crystal; space group; case; experiment; theory; result
inverse spinel MgGa2O4; Imma, No. 74; -; MgGa2O4 (spinel, Fd-3m): density 5.298 g/cm³ (X-ray density); r2SCAN meta-GGA; "crystal density 5.34 g cm⁻³; decomposition energy ΔE_d (compound minus competing phases) 5 meV atom⁻¹; E_coh per atom 5.04 eV/atom"
Hf4In5Al; P4/m, No. 83; -; -; r2SCAN+rVV10; "crystal density 10.55 g cm⁻³; decomposition energy ΔE_d (compound minus competing phases) 25 meV atom⁻¹; E_coh per atom 4.66 eV/atom; DOS at the Fermi level 0.46 per eV per atom"
Pr12Mg60C; P-6m2, No. 187; ISPIN = 1; -; r2SCAN meta-GGA; "crystal density 2.83 g cm⁻³; DOS at the Fermi level 0.536 per eV per atom"
Sc3Zr5N8; R-3m; -; -; r2SCAN meta-GGA; "crystal density 6.19 g cm⁻³; decomposition energy ΔE_d (compound minus competing phases) 8 meV atom⁻¹; E_coh per atom 6.98 eV/atom; DOS at the Fermi level 0.24 per eV per atom"
Nb2Pd; Fmmm, No. 69; -; -; r2SCAN meta-GGA; "crystal density 9.64 g cm⁻³; decomposition energy ΔE_d (compound minus competing phases) -16 meV atom⁻¹; E_coh per atom 5.90 eV/atom; DOS at the Fermi level 0.66 per eV per atom"
HgCd3Se4; P-43m, No. 215; -; -; r2SCAN+rVV10; "crystal density 6.21 g cm⁻³; decomposition energy ΔE_d (compound minus competing phases) 9 meV atom⁻¹; E_coh per atom 2.54 eV/atom"
bilayer Ruddlesden–Popper La3Ni2O7; Cmcm, No. 63; -; -; r2SCAN meta-GGA; "crystal density 7.12 g cm⁻³; decomposition energy ΔE_d (compound minus competing phases) -3 meV atom⁻¹"
Pd3Au13; C2/m; -; -; r2SCAN meta-GGA; "crystal density 17.58 g cm⁻³; decomposition energy ΔE_d (compound minus competing phases) 0 meV atom⁻¹; E_coh per atom 3.59 eV/atom; DOS at the Fermi level 0.28 per eV per atom"
CoIn11Mo12O48; Cm, No. 8; -; -; r2SCAN+U; "crystal density 6.23 g cm⁻³; decomposition energy ΔE_d (compound minus competing phases) 17 meV atom⁻¹"
K4CoMo3O12; P-1, No. 2; -; -; r2SCAN+U; "crystal density 3.29 g cm⁻³; decomposition energy ΔE_d (compound minus competing phases) -1 meV atom⁻¹"
Cd4Te3Se; I-42m; -; -; r2SCAN meta-GGA; "crystal density 5.62 g cm⁻³; decomposition energy ΔE_d (compound minus competing phases) 7 meV atom⁻¹; E_coh per atom 2.31 eV/atom"
BaV2O6; C222; -; -; r2SCAN+rVV10; "crystal density 3.99 g cm⁻³; decomposition energy ΔE_d (compound minus competing phases) -9 meV atom⁻¹; E_coh per atom 6.09 eV/atom"
Gd2WO6; P212121, No. 19; -; -; r2SCAN+U; "crystal density 8.14 g cm⁻³; decomposition energy ΔE_d (compound minus competing phases) 9 meV atom⁻¹"
ScNbTe5; P21/m, No. 11; -; -; r2SCAN+rVV10; "crystal density 6.29 g cm⁻³; decomposition energy ΔE_d (compound minus competing phases) 38 meV atom⁻¹; E_coh per atom 4.10 eV/atom; DOS at the Fermi level 0.20 per eV per atom"
HfNb2C3; P-3m1, No. 164; -; -; r2SCAN+rVV10; "crystal density 9.57 g cm⁻³; decomposition energy ΔE_d (compound minus competing phases) -4 meV atom⁻¹; E_coh per atom 8.06 eV/atom; DOS at the Fermi level 0.25 per eV per atom"
Ag2SnSe3; Cc, No. 9; -; Ag2SnSe3 (cubic): density 7.02 g/cm³ (synthesized at 6.5 GPa and 1000 C); r2SCAN+rVV10; "crystal density 5.93 g cm⁻³; decomposition energy ΔE_d (compound minus competing phases) 28 meV atom⁻¹; E_coh per atom 3.24 eV/atom"
Ce2AlGe6; C2/m; -; -; r2SCAN meta-GGA; "crystal density 6.43 g cm⁻³; decomposition energy ΔE_d (compound minus competing phases) -2 meV atom⁻¹; E_coh per atom 4.36 eV/atom; DOS at the Fermi level 0.31 per eV per atom"
YPd2Si2; I4/mmm, No. 139; -; -; r2SCAN meta-GGA; "crystal density 7.01 g cm⁻³; decomposition energy ΔE_d (compound minus competing phases) -70 meV atom⁻¹; E_coh per atom 5.31 eV/atom; DOS at the Fermi level 0.42 per eV per atom"
GdFeSi; P4/nmm, No. 129; -; -; r2SCAN meta-GGA; "crystal density 7.45 g cm⁻³; E_coh per atom 4.91 eV/atom"
ZrTi2Co; P4/mmm, No. 123; -; -; r2SCAN meta-GGA; "crystal density 6.15 g cm⁻³; decomposition energy ΔE_d (compound minus competing phases) 65 meV atom⁻¹; E_coh per atom 5.09 eV/atom; DOS at the Fermi level 0.91 per eV per atom"
KPbF5; C2/c, No. 15; -; -; r2SCAN meta-GGA; "crystal density 3.94 g cm⁻³; decomposition energy ΔE_d (compound minus competing phases) 29 meV atom⁻¹; E_coh per atom 3.54 eV/atom"
Gd; R-3m, No. 166; -; Gd (P63/mmc): density 7.87 g/cm³ (at STP), cohesive energy 397.5 kJ/mol (atomisation enthalpy); r2SCAN meta-GGA; "crystal density 7.61 g cm⁻³; decomposition energy ΔE_d (compound minus competing phases) 21 meV atom⁻¹; E_coh per atom 4.00 eV/atom; DOS at the Fermi level 0.75 per eV per atom"
V16Se15I; Cm, No. 8; -; -; r2SCAN meta-GGA; "crystal density 5.86 g cm⁻³; decomposition energy ΔE_d (compound minus competing phases) 67 meV atom⁻¹; E_coh per atom 4.53 eV/atom; DOS at the Fermi level 0.34 per eV per atom"
KGe26Te27; Fm-3m; no spin; -; HSEsol; crystal density 6.33 g cm⁻³
Zr3In2Al; P4/mmm, No. 123; -; -; r2SCAN meta-GGA; "crystal density 6.97 g cm⁻³; decomposition energy ΔE_d (compound minus competing phases) 19 meV atom⁻¹; E_coh per atom 4.69 eV/atom; DOS at the Fermi level 0.61 per eV per atom"
Sr3Cu4Zn4; Immm, No. 71; -; -; r2SCAN+rVV10; "crystal density 5.88 g cm⁻³; decomposition energy ΔE_d (compound minus competing phases) 78 meV atom⁻¹; E_coh per atom 2.73 eV/atom; DOS at the Fermi level 0.45 per eV per atom"
Li2Ga7; Cm, No. 8; -; -; r2SCAN meta-GGA; "crystal density 4.90 g cm⁻³; decomposition energy ΔE_d (compound minus competing phases) -28 meV atom⁻¹; E_coh per atom 2.79 eV/atom"
Mo3MnB4; Pmm2, No. 25; -; -; r2SCAN meta-GGA; "crystal density 8.07 g cm⁻³; decomposition energy ΔE_d (compound minus competing phases) 10 meV atom⁻¹; E_coh per atom 6.11 eV/atom; DOS at the Fermi level 0.32 per eV per atom"
YTh3N; Pm-3m; -; -; r2SCAN meta-GGA; "crystal density 10.04 g cm⁻³; decomposition energy ΔE_d (compound minus competing phases) 121 meV atom⁻¹; E_coh per atom 6.01 eV/atom; DOS at the Fermi level 1.16 per eV per atom"
LaGaSn; Cmcm; no spin; -; r2SCAN+rVV10; "crystal density 7.03 g cm⁻³; E_coh per atom 4.12 eV/atom; DOS at the Fermi level 0.492 per eV per atom"
NbFeSi2; Pbam, No. 55; -; -; r2SCAN meta-GGA; "crystal density 6.49 g cm⁻³; decomposition energy ΔE_d (compound minus competing phases) 31 meV atom⁻¹; E_coh per atom 5.59 eV/atom; DOS at the Fermi level 0.50 per eV per atom"
Nb3TeBr3Cl4; P3m1, No. 156; -; -; r2SCAN+rVV10; "crystal density 4.60 g cm⁻³; decomposition energy ΔE_d (compound minus competing phases) 15 meV atom⁻¹; E_coh per atom 4.26 eV/atom"